{"formula": "α-cristobalite SiO2(101) with 4.9 single silanols per nm²", "case": "etch step (*O)ZrF3 + HF(g) → *OH + ZrF4(g) (HF breaking the last Zr-O back bond; once the site has reacted with 2 HF; Zr in place of the reacting Si atom; the site also has a dative bond to *OH), 1.63 nm² cell", "xc": "transition-state theory on HSE06-D3(BJ)//r2SCAN+rVV10 with a ωB97M-V cluster correction", "remark": "r2SCAN+rVV10 missed its lab check on barriers; the products lie above the transition state; the saddle may be that of another motion", "log10 of the reaction rate per free site in s⁻¹ from the gas phase at 1 Torr and 25 °C": -2.4, "log10 of the reaction rate per free site in s⁻¹ from the gas phase at 1 Torr and 250 °C": -0.6, "log10 of the reaction rate per free site in s⁻¹ from the gas phase at 1 Torr and 600 °C": 0.5, "common logarithm of the rate coefficient in s⁻¹ for crossing the barrier from the adsorbed state at 25 °C": -0.8, "common logarithm of the rate coefficient in s⁻¹ for crossing the barrier from the adsorbed state at 250 °C": 4.6, "common logarithm of the rate coefficient in s⁻¹ for crossing the barrier from the adsorbed state at 600 °C": 7.4}